{"formula": "orthorhombic Rh5Al3", "sg": "Cmmm", "xc": "DFT (PBEsol)", "lowest zone-center optical phonon frequency (negative if imaginary) [cm^-1]": -40.47}
{"formula": "chalcopyrite ZnSnP2", "sg": "I-42d", "case": "+1.6% uniaxial strain along [001]", "xc": "CAM-B3LYP+SOC", "lowest zone-center optical phonon frequency (negative if imaginary) [cm^-1]": 96.84}
{"formula": "Ta5Mo2", "sg": "R-3m", "xc": "PET-OMat-S (machine-learned potential)", "lowest zone-center optical phonon frequency (negative if imaginary) [cm^-1]": 106.2}
{"formula": "monoclinic Ga4Se3S", "sg": "Cm", "xc": "PET-OMAD-S+D3(BJ) (machine-learned potential)", "lowest zone-center optical phonon frequency (negative if imaginary) [cm^-1]": 52.53}
{"formula": "tetragonal MoMnFeAl", "sg": "P4mm", "case": "(100) in-plane biaxial strain of +1.2%", "xc": "r2SCAN meta-GGA", "lowest zone-center optical phonon frequency (negative if imaginary) [cm^-1]": 143.1}
{"formula": "tetragonal Cs2K2Mg4SbP3", "sg": "I4mm", "case": "with the lattice vectors of Cs2K2Mg4SbAs3", "xc": "r2SCAN meta-GGA", "lowest zone-center optical phonon frequency (negative if imaginary) [cm^-1]": 42.94}
{"formula": "RuB", "sg": "P-6m2", "xc": "optB88-vdW", "lowest zone-center optical phonon frequency (negative if imaginary) [cm^-1]": 508.6}
{"formula": "triclinic ScAsS3Se", "sg": "P1", "xc": "DFT (PBEsol)", "lowest zone-center optical phonon frequency (negative if imaginary) [cm^-1]": 54.56}